Calculated properties

| crystal | system | method | remark | result |
|---|---|---|---|---|
| water attack on the Si-O bond of Si(OH)F₂-OH, assisted by H₃PO₄, in aqueous solution | microsolvated by 3 extra waters, 1 mol/L etchant, associative route | ωB97M-V/SMD//B3LYP-D4 | this method missed its lab check; the change with temperature is unreliable | Gibbs free energy barrier at 80 °C (largest rise from the reactants or any preceding minimum) 52.1 kJ mol⁻¹; base-10 logarithm of the per-bond Eyring rate in s⁻¹ at 80 °C and an etchant concentration of 1 mol L⁻¹ 5.2; Gibbs free energy barrier at 160 °C (largest rise from the reactants or any preceding minimum) 69.9 kJ mol⁻¹; base-10 logarithm of the per-bond Eyring rate in s⁻¹ at 160 °C and an etchant concentration of 1 mol L⁻¹ 4.5 |
| 3C-CSi | Au incorporated on the Si sublattice, total magnetic moment 3 μB for q = 0 and 2 μB for q = -1 | DD-r²SCAN | the spin is unsure; from an extrapolated curve; such barriers missed their lab check, and real ones can be far lower | classical electron-capture energy barrier from the crossing of the configuration-coordinate curves, initial charge 0 0.32 eV; height of the crossing point above the initial-state minimum in the configuration coordinate diagram, hole capture at q = -1 2.49 eV |
| amorphous oxide of In and Zn in the atomic ratio 1:5 | O atom (bonded to 2 In and 2 Zn at 1.98 to 2.18 Å), defect-free, melt-quenched sample 4 | r²SCAN with semicore states | such values missed their lab check; a learned potential made the glass | NQCC C_Q for ¹⁷O 2.72 MHz |
| isolated Mn adatom on Cu(111) under 1.5% biaxial compressive strain | - | RPBE | not checked against measurements | adatom migration barrier for hopping in the most favorable direction 0.024 eV |
| reaction Ni(EtCp)2(g) + 5 CH3CH(CH3)OH(g) → Ni(s) + 5 CH3C(CH3)O(g) + 7 C2H4(g) | - | ωB97M(2) with measured sublimation enthalpies | the same calculation in ωB97M-V missed its lab check | reaction enthalpy at 298 K 5.55 eV |
| alpha-quartz O₂Si | complex of C incorporated on the Si sublattice and interstitial H, μ_tot(q = 0) = 1 μB, μ_tot(q = -1) = 0 μB, q = -1 in a metastable atomic configuration | r²SCAN | it has rearranged away from the named sites; one charge is never the lowest (negative U); such values missed their lab check | full width at half maximum of the emission band at 0 K for hole capture at charge -1 0.76 eV |
| Pca21-phase Hf₀.₅Zr₀.₅O₂ doped with 3.12% Al and 3.12% Gd (cation-site basis) and containing 1.56% compensating O vacancies (O-site basis) | zero pressure, single Hf₁₅Zr₁₅AlGdO₆₃ SQS realization, lowest switching path found with all atoms free to move independently, 32 f.u. | HSE06 on r²SCAN+rVV10 geometries | not checked against measurements | polarization reversal barrier 27.3 meV per formula unit |
| hydroxylated ZrO₂(-111) of the monoclinic phase, with 4.5 bridging OH groups per nm² | reaction O-Ti(NMe2)3* + H2O → O-Ti(NMe2)2(OH)* + HNMe2 (co-reactant's ligand exchange; following O-H* + Ti(NMe2)4 → O-Ti(NMe2)3* + HNMe2; the grafted Ti is bonded to two O of the surface), A_cell = 1.33 nm² | RPBE//r²SCAN+rVV10 | not checked against measurements; includes a rearrangement after desorption | ΔE for desorption of the volatile product -1.13 eV |
| WOF₄* → WF₄* + O* over Si-terminated tetragonal WSi₂(112) in the presence of 4.8 CH₃ per nm² | slab cell with a surface area of 1.24 nm² | rev-vdW-DF2 | this method missed its lab check on clean surfaces' barriers; the surface itself rearranges; the layer rearranges into a higher form than its reference, and a lower one may exist; a lower path may have been missed; DFT didn't follow the whole path | reaction barrier measured from the adsorbed reactant 1.43 eV; E_TS relative to the gas-phase reactant 1.07 eV |
| Ge at the Σ11 (332)[1-10] symmetric tilt grain boundary in bcc Mo | substituting for Mo 1.9 Å from the boundary plane, one solute atom per 0.93 nm² | r²SCAN | this method missed its lab check | E_seg relative to a substitutional site in bulk Mo (negative if bound) -0.57 eV |
| gaseous IrOBr4 | name: tetrabromooxoiridium | G0W0@ωB97X-D3(BJ)//ωB97X-D3(BJ) | not checked against measurements | negative of the energy of occupied level 7 relative to vacuum, counted from the highest, degenerate levels grouped 10.9 eV; negative of the energy of occupied level 8 relative to vacuum, counted from the highest, degenerate levels grouped 11.7 eV; negative of the energy of occupied level 9 relative to vacuum, counted from the highest, degenerate levels grouped 12.5 eV; negative of the energy of occupied level 10 relative to vacuum, counted from the highest, degenerate levels grouped 13.0 eV; negative of the energy of occupied level 11 relative to vacuum, counted from the highest, degenerate levels grouped 13.1 eV; negative of the energy of occupied level 12 relative to vacuum, counted from the highest, degenerate levels grouped 13.2 eV |
| In-Ga-Zn oxide (amorphous, 3:2:1 metal atomic ratio) | O atom (bonded to 2 In and 1 Ga; 3.09 Å from the defect) at an O vacancy holding one H (charge +1; as H on metal; the missing O was bonded to 2 In and 1 Ga; nearest metals In at 1.9 Å, In at 2.1 Å, Ga at 2.7 Å, Ga at 3.1 Å and Ga at 3.4 Å) | r²SCAN | not checked against measurements; a learned potential made the glass; without the cell's charged background, about 0.2 eV higher per unit of positive charge; with the core hole its sign may differ | initial-state chemical shift of the O 1s binding energy from its mean in the defect-free film -0.10 eV; change in the atom's initial-state O 1s binding energy on introducing the defect 0.05 eV |
| short-circuited TiN(111)/Al₀.₆₇Sc₀.₃₃N(0001)/TiN(111) capacitor with a wurtzite film and Ti-terminated electrodes | 8 cation planes thick, ordered alloy with zigzag chains of the rarer cation, rock-salt TiN strained to fit the film, abrupt single-domain model, with 1/3 H added for each outermost cation at its top interface, polarized away from the top interface | PBEsol on r²SCAN+rVV10 geometries | not checked against measurements; the electrode is strained by up to 5.6% | electric field in the film perpendicular to the interfaces (positive in the polarisation direction) 5.3 MV/cm |
| HfO₂ (orthorhombic, Pca21, polar) with 6.25% of the anions replaced by S | σ = 0, Hf₃₂O₆₀S₄ cell, lowest unconstrained +P → −P path found for 32 f.u. | r²SCAN+rVV10 | - | V_TS per cation 34.27 Å^3; theoretical bandgap energy (at the transition state) 3.27 eV |
| monoclinic HfO₂ | complex of Lu incorporated on the Hf sublattice and interstitial Cu, charge -1, spin 1/2, about C1 symmetry, nucleus: Cu with 4 O at 1.96 to 2.34 Å, 3 Hf at 2.59 to 2.74 Å and 1 Lu at 2.64 Å, part of the defect and with the most spin | r²SCAN on HSE06 geometries | transition-metal guests' couplings missed their lab check; this charge is never the stable one | ⁶³Cu isotropic hyperfine constant 2029 MHz; axial hyperfine parameter b of copper-63 (A∥ = a_iso + 2b) 42.8 MHz |
| reaction Ru(dmbd)(CO)3* → Ru(dmbd)(CO)2* + CO* on Ru(0001) precovered with 7.5 NH per nm² | 1.59 nm² cell, dmbd: 2,3-dimethylbutadiene | rev-vdW-DF2 | this method missed its lab check on clean surfaces' barriers; a ligand is bound by another atom than usual; the layer has a lower arrangement that the search missed | reaction barrier measured from the adsorbed reactant 0.14 eV |